Calculated properties

| crystal | system | method | remark | result |
|---|---|---|---|---|
| hexagonal AlN (P63mc) with P substituting for 2.78% of the N atoms (1.3×10²¹ cm⁻³) | neutral dopants in a periodic supercell, undoped r2SCAN lattice parameters, without SOC | HSE06 on r²SCAN geometries | not checked against measurements | Ω_cell × rms electron–dopant matrix element Mkk′ for k and k′ 0.63 Å⁻¹ apart at 0.80 eV from the band edge 60 eV Å³ |
| hexagonal ZnO (P63mc) with V substituting for 6.25% of the Zn atoms (2.6×10²¹ cm⁻³) | neutral dopants in a periodic supercell, undoped r2SCAN lattice parameters, without SOC | HSE06 on r²SCAN geometries | not checked against measurements | Ω_cell × rms electron–dopant matrix element Mkk′ for k and k′ 0.60 Å⁻¹ apart at 1.05 eV from the band edge 15 eV Å³ |
| SiGe (space group F-43m) doped with 3.7×10²⁰ cm⁻³ O occupying 1.56% of the Si sublattice | ordered alloy, neutral dopants in a periodic supercell, undoped r2SCAN lattice parameters, 3m site symmetry, without SOC | LAK on r²SCAN geometries | not checked against measurements; another form is close in energy, and other methods may prefer it | Ω_cell × rms electron–dopant matrix element Mkk′ for k and k′ 0.57 Å⁻¹ apart at 0.04 eV from the band edge 46 eV Å³ |
| P-4m2 GaAlAs2 doped with 1.4×10²¹ cm⁻³ S (6.25% of the As sites) | long-range-ordered alloy, regularly spaced neutral dopants, constrained to the pristine r2SCAN cell, no SO coupling | HSE06 on r²SCAN geometries | not checked against measurements | Ω_cell × rms electron–dopant matrix element Mkk′ for k and k′ 1.11 Å⁻¹ apart at 0.00 eV from the band edge 63 eV Å³ |